Simulation summary

Calculations on ZrHTeBr (No. 160) with r2SCAN+rVV10 shifted to the HSE06 gap yield a refractive index n (λ → ∞) of 2.95, an ε_∞ of 8.69, a n(589 nm) of 3.46, a birefringence in the long-wavelength limit of 0.321, a Δn at 589 nm of 0.657 and an E_onset (direct absorption, α = 1/μm) of 2.44 eV. With r2SCAN+rVV10 shifted to the HSE06 gap, we obtain for Rb₃SmY₂Se₆ (No. 12) a refractive index n (λ → ∞) of 2.26, an ε_∞ of 5.09, a n(589 nm) of 2.40, a birefringence in the long-wavelength limit of 0.103, a Δn at 589 nm of 0.143 and an Abbe coefficient of 11. With r2SCAN shifted to the HSE06 gap, we obtain for CsAg(BF₄)₂ (No. 148) a refractive index n (λ → ∞) of 1.40, an ε_∞ of 1.96, a n(589 nm) of 1.40, a birefringence in the long-wavelength limit of 0.002, a Δn at 589 nm of 0.002 and an Abbe coefficient of 110. With r2SCAN+rVV10 shifted to the HSE06 gap, we obtain for RbZnSb (No. 187) a refractive index n (λ → ∞) of 2.94, an ε_∞ of 8.66, a n(589 nm) of 3.28, a birefringence in the long-wavelength limit of 1.035, a Δn at 589 nm of 1.252 and an E_onset (direct absorption, α = 1/μm) of 1.31 eV. With r2SCAN+rVV10 shifted to the HSE06 gap, we obtain for K₂Ag₂HgCl₆ (No. 12) a refractive index n (λ → ∞) of 1.83, an ε_∞ of 3.35, a n(589 nm) of 1.88, a birefringence in the long-wavelength limit of 0.047, a Δn at 589 nm of 0.035 and an Abbe coefficient of 23. With r2SCAN shifted to the HSE06 gap, we obtain for BaPr2PdO5 (P4/mbm) a refractive index n (λ → ∞) of 2.16, an ε_∞ of 4.65, a n(589 nm) of 2.21, a birefringence in the long-wavelength limit of 0.050, a Δn at 589 nm of 0.061 and an Abbe coefficient of 28. Calculations on Li2ZnAt4 (I-42m) with r2SCAN shifted to the HSE06 gap + SOC yield a refractive index n (λ → ∞) of 2.14, an ε_∞ of 4.56, a n(589 nm) of 2.30, a birefringence in the long-wavelength limit of 0.011, a Δn at 589 nm of 0.008 and an E_onset (direct absorption, α = 1/μm) of 2.43 eV. With r2SCAN+U shifted to the HSE06 gap, we obtain for MgMn₆Nb₄O₁₈ (No. 143) a refractive index n (λ → ∞) of 2.27, an ε_∞ of 5.16, a n(589 nm) of 2.35, a birefringence in the long-wavelength limit of 0.078, a Δn at 589 nm of 0.216 and an E_onset (direct absorption, α = 1/μm) of 1.73 eV. Calculations on Sr₂Co(CO₃)F₅ (No. 14) with r2SCAN+U shifted to the HSE06 gap yield a refractive index n (λ → ∞) of 1.62, an ε_∞ of 2.62, a n(589 nm) of 1.64, a birefringence in the long-wavelength limit of 0.139, a Δn at 589 nm of 0.158 and an Abbe coefficient of 42. Calculations on CsBaInF6 (Imma) with r2SCAN shifted to the HSE06 gap yield a refractive index n (λ → ∞) of 1.46, an ε_∞ of 2.14, a n(589 nm) of 1.47, a birefringence in the long-wavelength limit of 0.012, a Δn at 589 nm of 0.013 and an Abbe coefficient of 82. Calculations on Y₃Ag₃TiSe₈ (No. 166) with r2SCAN+rVV10 shifted to the HSE06 gap yield a refractive index n (λ → ∞) of 2.90, an ε_∞ of 8.39, a n(589 nm) of 3.33, a birefringence in the long-wavelength limit of 0.133, a Δn at 589 nm of 0.138 and an E_onset (direct absorption, α = 1/μm) of 1.55 eV. Calculations on AgBi2CuSe4 (Pmn21) with r2SCAN+rVV10 shifted to the HSE06 gap yield a refractive index n (λ → ∞) of 3.33, an ε_∞ of 11.1, a n(589 nm) of 4.08, a birefringence in the long-wavelength limit of 0.373, a Δn at 589 nm of 0.400 and an E_onset (direct absorption, α = 1/μm) of 1.27 eV. Calculations on LiMnScF₆ (No. 163) with r2SCAN+U shifted to the HSE06 gap yield a refractive index n (λ → ∞) of 1.49, an ε_∞ of 2.23, a n(589 nm) of 1.50, a birefringence in the long-wavelength limit of 0.018, a Δn at 589 nm of 0.019 and an Abbe coefficient of 75. Calculations on C₈H₁₄INO₂Si (No. 4) with r2SCAN+rVV10 shifted to the HSE06 gap yield a refractive index n (λ → ∞) of 1.71, an ε_∞ of 2.93, a n(589 nm) of 1.74, a birefringence in the long-wavelength limit of 0.134, a Δn at 589 nm of 0.149 and an Abbe coefficient of 30. Calculations on CeMgInCl6 (P-31c) with r2SCAN+U shifted to the HSE06 gap yield a refractive index n (λ → ∞) of 1.68, an ε_∞ of 2.83, a n(589 nm) of 1.71, a birefringence in the long-wavelength limit of 0.014, a Δn at 589 nm of 0.014 and an Abbe coefficient of 41. Calculations on LaY3O6 (Ia-3) with r2SCAN shifted to the HSE06 gap yield a refractive index n (λ → ∞) of 1.91, an ε_∞ of 3.65, a n(589 nm) of 1.94, an Abbe coefficient of 41, an E_onset (direct absorption, α = 1/μm) of 5.59 eV and a theoretical absorption threshold measured from the band-gap energy of 0.11 eV. Calculations on PbCo₂V₂O₈ (No. 110) with r2SCAN+U shifted to the HSE06 gap yield a refractive index n (λ → ∞) of 2.25, an ε_∞ of 5.04, a n(589 nm) of 2.34, a birefringence in the long-wavelength limit of 0.035, a Δn at 589 nm of 0.035 and an Abbe coefficient of 17. With r2SCAN+U shifted to the HSE06 gap, we obtain for MnPo₂O₆ (No. 14) a refractive index n (λ → ∞) of 2.34, an ε_∞ of 5.50, a n(589 nm) of 2.45, a birefringence in the long-wavelength limit of 0.125, a Δn at 589 nm of 0.149 and an Abbe coefficient of 17. Calculations on TlRuF₅ (No. 15) with r2SCAN shifted to the HSE06 gap yield a refractive index n (λ → ∞) of 1.84, an ε_∞ of 3.39, a n(589 nm) of 1.93, a birefringence in the long-wavelength limit of 0.102, a Δn at 589 nm of 0.182 and an E_onset (direct absorption, α = 1/μm) of 2.42 eV. With r2SCAN+rVV10 shifted to the HSE06 gap, we obtain for K2LiSbBr6 (R-3) a refractive index n (λ → ∞) of 2.04, an ε_∞ of 4.15, a n(589 nm) of 2.15, a birefringence in the long-wavelength limit of 0.020, a Δn at 589 nm of 0.013 and an Abbe coefficient of 11. With r2SCAN+rVV10 shifted to the HSE06 gap, we obtain for C₅H₁₃KN₂O₉P₂ (No. 2) a refractive index n (λ → ∞) of 1.61, an ε_∞ of 2.58, a n(589 nm) of 1.62, a birefringence in the long-wavelength limit of 0.099, a Δn at 589 nm of 0.106 and an Abbe coefficient of 55. With r2SCAN shifted to the HSE06 gap, we obtain for strontium gallate (SrGa₂O₄) (No. 14) a refractive index n (λ → ∞) of 1.74, an ε_∞ of 3.02, a n(589 nm) of 1.76, a birefringence in the long-wavelength limit of 0.031, a Δn at 589 nm of 0.032 and an Abbe coefficient of 43. Calculations on BiMgMnO6 (P-1) with r2SCAN shifted to the HSE06 gap yield a refractive index n (λ → ∞) of 2.91, an ε_∞ of 8.49, a n(589 nm) of 2.24, a birefringence in the long-wavelength limit of 0.986, a Δn at 589 nm of 0.459 and an E_onset (direct absorption, α = 1/μm) of 1.35 eV. Calculations on TiVF6 (R-3) with r2SCAN+U shifted to the HSE06 gap yield a refractive index n (λ → ∞) of 2.28, an ε_∞ of 5.22, a n(589 nm) of 0.05, a birefringence in the long-wavelength limit of 0.059, a Δn at 589 nm of 0.001 and an E_onset (direct absorption, α = 1/μm) of 1.38 eV.